DFT results

Within ωB97M-V/SMD//B3LYP-D4, the second transition state in the aqueous cleavage of the Hf-N bond of Hf(NH2)3-NHHf(NH2)3 (a cluster model of a nitrogen-rich nitride of Hf) by H2O2 (keeping its O-O bond) (3 further explicit waters, etchant at 1 mol/L, a path on which the metal first binds the new group; at this point: Hf-O forms) is found to have a Hf-N Wiberg bond order (bond to the leaving group) of 0.43, an intrinsic atomic orbital charge on the central Hf of 1.64 e, an intrinsic atomic orbital charge on the leaving N of -0.96 e and a Hf-O Wiberg bond order (forming bond) of 0.10.
the first transition state in the aqueous cleavage of the Hf-N bond of Hf(OH)3-NHHf(OH)3 (a cluster model of the oxidised surface of a nitride of Hf) by F⁻ (3 further explicit waters, etchant at 1 mol/L, a path on which the metal first binds the new group; at this point: Hf-F forms and H transfer) was studied in ωB97M-V/SMD//B3LYP-D4, where its Hf-N Wiberg bond order (bond to the leaving group) equals 0.45, its intrinsic atomic orbital charge on the central Hf equals 1.75 e, its intrinsic atomic orbital charge on the leaving N equals -0.99 e and its Hf-F Wiberg bond order (forming bond) equals 0.05.
the first transition state in the aqueous cleavage of the Hf-N bond of Hf(OH)3-NH2 (a cluster model of the oxidised surface of a nitride of Hf) by HF2⁻ (3 further explicit waters, etchant at 1 mol/L, a path on which the metal first binds the new group; at this point: Hf-F forms) was studied in ωB97M-V/SMD//B3LYP-D4, where its Hf-N Wiberg bond order (bond to the leaving group) equals 0.33, its intrinsic atomic orbital charge on the central Hf equals 1.72 e, its intrinsic atomic orbital charge on the leaving N equals -0.80 e and its Hf-F Wiberg bond order (forming bond) equals 0.11.
the second transition state in the aqueous cleavage of the Hf-N bond of Hf(NH2)3-NHHf(NH2)3 (a cluster model of a nitrogen-rich nitride of Hf) by F⁻ (3 further explicit waters, etchant at 1 mol/L, a path on which the metal first binds the new group; at this point: Hf-N breaks) was studied in ωB97M-V/SMD//B3LYP-D4, where its Hf-N Wiberg bond order (bond to the leaving group) equals 0.11, its intrinsic atomic orbital charge on the central Hf equals 1.58 e and its intrinsic atomic orbital charge on the leaving N equals -1.01 e.
Within ωB97M-V/SMD//B3LYP-D4, the first intermediate in the aqueous cleavage of the Hf-N bond of Hf(NH2)3-NHHf(NH2)3 (a cluster model of a nitrogen-rich nitride of Hf) by H2O2 (keeping its O-O bond) (3 further explicit waters, etchant at 1 mol/L, a path on which the metal first binds the new group; at this point: with the bond whole and a new group other than water on the metal) is found to have a Hf-N Wiberg bond order (bond to the leaving group) of 0.46, an intrinsic atomic orbital charge on the central Hf of 1.49 e and an intrinsic atomic orbital charge on the leaving N of -0.95 e.
the third intermediate in the aqueous cleavage of the Hf-N bond of Hf(OH)3-NH2 (a cluster model of the oxidised surface of a nitride of Hf) by H2O2 (keeping its O-O bond) (3 further explicit waters, etchant at 1 mol/L, a path on which the metal first binds the new group; at this point: with the bond whole and a new group other than water on the metal) was studied in ωB97M-V/SMD//B3LYP-D4, where its Hf-N Wiberg bond order (bond to the leaving group) equals 0.34, its intrinsic atomic orbital charge on the central Hf equals 1.66 e and its intrinsic atomic orbital charge on the leaving N equals -0.79 e.
the first intermediate in the aqueous cleavage of the Hf-N bond of Hf(OH)3-NH2 (a cluster model of the oxidised surface of a nitride of Hf) by H2O2 (keeping its O-O bond) (3 further explicit waters, etchant at 1 mol/L, a path on which the metal first binds the new group; at this point: with the bond whole and a new group other than water on the metal) was studied in ωB97M-V/SMD//B3LYP-D4, where its Hf-N Wiberg bond order (bond to the leaving group) equals 0.33, its intrinsic atomic orbital charge on the central Hf equals 1.71 e and its intrinsic atomic orbital charge on the leaving N equals -0.80 e.
Within ωB97M-V/SMD//B3LYP-D4, the first transition state in the aqueous cleavage of the Hf-N bond of Hf(NH2)3-NHHf(NH2)3 (a cluster model of a nitrogen-rich nitride of Hf) by H2O2 (keeping its O-O bond) (3 further explicit waters, etchant at 1 mol/L, a path on which the metal first binds the new group; at this point: Hf-O forms) is found to have a Hf-N Wiberg bond order (bond to the leaving group) of 0.49, an intrinsic atomic orbital charge on the central Hf of 1.55 e, an intrinsic atomic orbital charge on the leaving N of -0.95 e and a Hf-O Wiberg bond order (forming bond) of 0.06.